First-principles data

| Crystal | Space group | Functional | Remark | E_f [eV/atom] | measured |
|---|---|---|---|---|---|
| CdSiS3 | R-3 | r2SCAN+D3(BJ)-ATM | - | -0.69 | - |
| Zr6AuP2 | P-62m | HSE06 | doubtful: it includes the strain energy of another functional's geometry | -0.86 | - |
| Al2B4AsP5 | Cm | r2SCAN | - | -0.26 | - |
| YRu2Sb2 | I4/mmm | MS-PBEl | - | -0.47 | - |
| Zn5Se4Te | Imm2 | LDA | doubtful: it includes the strain energy of another functional's geometry | -0.59 | - |
| Mo2RuAl | P4mm | r2SCAN+D3(BJ)-ATM | - | -0.16 | - |
| Ca2SnO4 | Pbam | PBEsol | - | -2.58 | - |
| Ga7As5Sb2 | I-4m2 | PBEsol | - | -0.23 | - |
| Ta3VRh4 | I4/mmm | PBEsol | - | -0.44 | - |
| Cu3Sb | P63/mmc | MS1 | - | 0.03 | Cu3Sb (phase not stated): formation enthalpy -2.5 kcal/mol (298 K) |
| CdZn3SeS3 | Amm2 | PET-MAD-S 1.6 (machine-learned potential) | - | -0.90 | - |
| WTa2Mo6 | P-31m | HSE06 | - | -0.09 | - |
| NaRhSe2 | R-3m | PBEsol | - | -0.68 | - |
| K2Li4PSb | Pmm2 | PET-MAD-S 1.6 (machine-learned potential) | - | -0.67 | - |
| NiSiP | F-43m | MACE-MPA-0 (machine-learned potential) | - | -0.19 | - |
| CdZr2N | R-3m | LDA | - | -1.21 | - |